Computed values

| Crystal | System | Method | Remark | Hirshfeld magnetic moment of Mg [μ_B] | Total spin magnetic moment [μ_B] |
|---|---|---|---|---|---|
| one Mg atom on a perfect, vacancy-free 1T-ZrS₂ ML sheet (freestanding) | at the energy maximum along the penetration reaction coordinate | r²SCAN+rVV10 | the spin state depends on the k-mesh | 0.01 | 2 |